DFT (r2SCAN) gives Ge3Si (P3m1) (-1.5% equibiaxial strain in (0001)) a strain component in the direction normal to (0001) of 0.441 %.
DFT-PBEsol gives InGaSb2 (P3m1) (+2% equibiaxial strain in (0001)) a strain component in the direction normal to (0001) of -1.050 %.
DFT-PBEsol predicts that rhombohedral Sb (+2.25% equibiaxial strain in (0001)) has a strain component in the direction normal to (0001) of -2.351 %.
DFT (r2SCAN) gives AgInAsCl (P3m1) (+1% biaxial strain in the (0001) plane) a strain component in the direction normal to (0001) of -0.861 %.
DFT (r2SCAN) gives In2AsP (P3m1) (-1% equibiaxial strain in (0001)) a strain component in the direction normal to (0001) of 0.517 %.
DFT-PBEsol gives GaAlN2 (P3m1) (+0.8% equibiaxial strain in (0001)) a strain component in the direction normal to (0001) of -0.421 %.
DFT-PBEsol gives CaMg2As2 (P-3m1) (-0.8% biaxial strain in the (0001) plane) a strain component in the direction normal to (0001) of 0.496 %.
PBE+D3(BJ) gives InGaSSe (P3m1) (+3.6% biaxial strain in the (0001) plane) a strain component in the direction normal to (0001) of -2.577 %.
PBE+D3(BJ) predicts that WS2 (P6_3/mmc) (-1% equibiaxial strain in (0001)) has a strain component in the direction normal to (0001) of 0.340 %.
DFT-PBEsol gives Ga2NP (P3m1) (-3.6% equibiaxial strain in (0001)) a strain component in the direction normal to (0001) of 1.804 %.
DFT-PBEsol gives ScInN2 (R-3m) (-2.4% biaxial strain in the (0001) plane) a strain component in the direction normal to (0001) of 1.381 %.
DFT (r2SCAN) predicts that TaWSi2C4 (P3m1) (-2.4% biaxial strain in the (0001) plane) has a strain component in the direction normal to (0001) of 1.385 %.
DFT-PBE gives 3R-CuInO2 (-2% equibiaxial strain in (0001)) (remark: doubtful) a strain component in the direction normal to (0001) of 1.235 %.
DFT-PBEsol gives CaMg4Y (P-6m2) (+0.8% equibiaxial strain in (0001)) a strain component in the direction normal to (0001) of -0.463 %.
DFT (LDA) gives In2PSb (P3m1) (-0.5% equibiaxial strain in (0001)) a strain component in the direction normal to (0001) of 0.281 %.
rev-vdW-DF2 predicts that WMoTe4 (P-6m2) (-3% biaxial strain in the (0001) plane) has a strain component in the direction normal to (0001) of 1.559 %.